{"compound": "HfTi4C5", "space_group": "I4/mmm", "method": "PET-MAD-S 1.6 (machine-learned potential)", "cell volume per atom [Å³/atom]": 11}